DFT results

| formula | space group | functional | remark | result |
|---|---|---|---|---|
| InGa7N8 | Cm, monoclinic | DFT (r2SCAN) | - | volume 11.9 Å³/atom |
| HgGa4P4Se | R3m | DFT (r2SCAN) | signs depend on the cell's orientation | second-harmonic coefficient (d33) 85.3 pm/V; second-harmonic coefficient (d22) -54.3 pm/V; second-harmonic coefficient (d31) -40.3 pm/V |